Relaxed structures from a DFT study of the ligand transfer F* + BCl3 → Cl* + BFCl2, which hands Cl to a top Al atom (originally bonded to 2 O and 2 F) on amorphous Al2O3 with 7.2 F per nm²

They can include metastable forms and reference structures, such as a clean host or a free molecule. Learned potentials proposed many of the starting structures, and made any amorphous part.

A slab (Al36BCl3F8H6O53), relaxed in r2SCAN+rVV10 with the first 52 atoms held:
107
Lattice="10.3634 0 0 -0.0736 10.699 0 0 0 27.5" pbc="T T F"
H 0.559 4.656 6
H 9.607 0.713 6.199
H 5.632 10.403 6.731
O 0.467 5.129 6.829
O 9.748 10.666 6.761
H 9.216 6.821 7.071
O 5.081 10.394 7.52
H 5.85 3.325 7.611
H 1.074 0.032 7.696
O 8.667 6.339 7.703
O 9.895 2.857 7.856
O 7.309 9.059 7.923
O 7.394 1.112 8.008
O 5.21 2.731 8.013
O 2.407 3.369 8.13
Al 9.449 4.684 8.081
Al 1.776 5.05 8.104
O 2.843 6.349 8.106
Al 8.641 10.293 8.097
O 1.708 0.529 8.281
Al 1.059 2.227 8.485
Al 5.694 1.061 8.626
O 7.882 4.029 8.639
O 9.609 8.793 8.656
Al 8.473 2.212 8.85
Al 5.698 9.097 8.78
Al 8.071 7.672 8.858
O 3.776 9.044 9.201
Al 3.864 3.176 9.336
O 0.419 4.942 9.326
O 9.387 0.712 9.424
Al 3.141 7.388 9.432
O 4.031 1.361 9.509
O 6.329 7.542 9.528
Al 2.936 10.63 9.5
O 5.972 10.427 9.972
Al 6.879 4.149 10.114
O 0.801 2.328 10.245
O 5.134 4.168 10.174
Al 10.305 8.272 10.16
O 1.593 7.613 10.329
O 9.011 7.104 10.36
O 7.605 2.534 10.503
O 2.728 4.054 10.619
Al 0.226 0.58 10.739
O 4.096 6.629 10.674
Al 0.954 4.024 10.781
O 1.936 10.629 10.955
O 7.274 5.504 11.122
Al 5.875 6.843 11.183
O 9.971 9.604 11.252
Al 4.009 4.947 11.604
Al 5.91 10.121 11.648
Al 8.886 5.894 11.691
O 10.037 4.497 11.907
Al 1.991 7.337 12.036
Al 8.097 1.856 12.079
O 9.799 1.278 12.246
O 6.335 8.453 12.197
O 2.374 5.741 12.422
O 6.956 0.584 12.54
O 5.285 5.872 12.574
O 4.436 10.578 12.574
O 0.323 7.496 12.704
Al 2.59 10.449 12.69
Al 10.048 9.176 12.932
O 2.829 8.541 13.038
O 8.042 3.175 13.237
O 3.717 3.939 13.177
O 2.319 1.518 13.266
O 8.704 5.894 13.517
O 0.946 10.207 13.553
Al 0.556 1.234 13.682
Al 9.625 4.154 13.753
Al 5.527 0.525 13.933
Al 7.029 8.542 13.894
O 8.764 8.604 13.917
Al 2.44 4.946 14.033
O 5.485 2.27 14.104
Al 3.638 2.436 14.094
Al 5.208 5.911 14.284
Al 10.16 6.805 14.317
O 0.689 5.23 14.386
O 0.007 2.647 14.55
Al 6.931 3.13 14.635
Al 2.883 7.918 14.714
O 3.523 6.259 14.798
O 6.495 7.115 14.757
O 6.535 10.064 14.769
F 9.481 0.28 15.021
F 3.991 0.738 14.953
O 6.244 4.705 15.029
Al 7.716 5.791 15.163
F 1.175 7.732 15.164
F 2.736 3.468 15.271
O 8.65 4.263 15.454
O 7.693 1.891 15.75
F 3.717 8.911 15.716
Al 7.904 0.123 15.756
F 9.107 6.787 15.789
Al 9.306 2.721 15.989
F 9.973 2.416 17.454
Cl 8.021 9.812 17.573
Cl 4.963 3.939 17.889
Cl 7.149 6.098 17.9
B 6.19 4.85 18.703
F 6.428 4.658 19.97
